Calculated properties

Zn2BeSi3As6 (#33)
functional: DD-RSH-CAM with spin-orbit coupling
computed band gap: 1.58 eV

Na2Ba3HgPo2Te2 (P4/nmm)
functional: DFT-HSE06
computed band gap: 1.55 eV